When adsorbed AlCl₃ on α-quartz SiO₂(0001) carrying 9.7 F per square nanometre (intact molecule, surface coverage 0.70 nm^-2) is calculated with RPA+rSE@PBEsol//r2SCAN+rVV10 (remark: not checked against measurements; counts from the monomer, though the vapour can be largely dimers), the adsorption energy (negative if bound) is -0.59 eV.